Calculated properties

Within HSE06@PBE, a sheet of tin platinum sulfide (SnPtS4) (C2/m) (1-layer slab) is found to have an electron affinity of 4.62 eV. Within LDA, an ordered ZnS0.5Se0.5(11-20) slab (R3m) (3.9 Å thick) is found to have an electron affinity of 3.30 eV. a rutile GeO2(100) slab (P4_2/mnm) (8.9 Å thick) was studied in HSE06, where its electron affinity equals 6.10 eV. A neutral Al-on-Cl antisite in a sheet of AlCl3 (32-atom cell) was studied in r2SCAN (remark: doubtful), where its electron affinity equals 3.18 eV. an ordered Sn0.2Ge0.8S0.2Te0.8(010) slab (Cm) (4.2 Å thick) was studied in LDA, where its electron affinity equals 4.20 eV. In the lab, Si3N4 (amorphous) shows an electron affinity of 2.1 eV. Within PBEsol, the (0001) surface of β-Si3N4 (P63/m) (7.3 Å film) is found to have an electron affinity of 4.04 eV. an ordered GeS0.2Se0.4Te0.4(11-20) slab (R3m) (4.0 Å thick) was studied in PBEsol, where its electron affinity equals 3.96 eV. a beta-TaNO(001) slab (P2_1/c) (10.3 Å thick) was studied in PBE0@PBE, where its electron affinity equals 4.18 eV. an ordered Ba0.5Sr0.5HfO3(100) slab (I-42m) (8.7 Å thick) was studied in PBEsol, where its electron affinity equals 2.32 eV. Within LDA, a sheet of BiSbTe3 (R3m) (2-layer) is found to have an electron affinity of 4.64 eV. Within HSE06@PBE, a (11-20)-oriented surface of indium gallium zinc oxide (InGaZnO4) (R3m) (8.4 Å thick) is found to have an electron affinity of 4.57 eV. A (11-20) film of ordered TaAs0.5P0.5 (thickness of about 10 Å, with substitution of the outermost As by Bi) was studied in vdW-DF-cx, where its electron affinity equals 4.07 eV. Within PBEsol, an ordered Sc0.5Ga0.5N(10-10) slab (R-3m) (4.5 Å thick) is found to have an electron affinity of 3.07 eV. Within PBE, a (11-20)-oriented surface of cadmium scandium indium oxide (CdScInO4) (R3m) (7.0 Å thick) is found to have an electron affinity of 4.12 eV. Within PBEsol, a Pb3Se2Te(010) slab (P2_1/m) (8.8 Å thick) is found to have an electron affinity of 3.85 eV. Measurements on BaO (Fm-3m) find an electron affinity of 1 eV (single crystal, approximate value, optical). a rock-salt BaO(110) slab (11.9 Å thick) was studied in PBE, where its electron affinity equals 1.14 eV.